With PBEsol, we obtain for tetragonal VAu₃Cu₂ (No. 123) (remark: not the ground state; doubtful) a crystallographic density Dx of 14.74 g/cm³, an avg. NN distance rNN of 2.705 Å, a cell length a of 2.775 Å, a lattice parameter c of 11.24 Å and an average Au-site bond length (12 nearest neighbors) of 2.734 Å.
Calculations on CaZnAsI (R-3m) with PET-OMat-S+D3(BJ) (machine-learned potential) yield an E_form of -1.1 eV atom⁻¹.
Calculations on La3AuGa2 (P4/mmm) (-0.75% biaxial strain in the (001) plane) with PBEsol yield a lowest ω_opt(Γ) (< 0 if imaginary) of 51.97 cm^-1.
With PET-OMat-S (machine-learned potential), we obtain for orthorhombic SiGe (No. 44) (at 1 GPa) a volume of 23 Å³ per atom.